1. Pt diffusion along the coincidence interface of Cu(111) with bcc Ta(110), 14:10 interface supercell, azimuthal rotation 10.2°, misfit strain of 3.1% and -2.7% taken up by Ta: r²SCAN (remark: this method missed its lab check; an idealized interface; may depend on the cell's width) E_m of the substitutional Pt–Cu vacancy pair along [1̄01] 1.26 eV, E_m of the substitutional Pt–Cu vacancy pair along [12̄1] 1.26 eV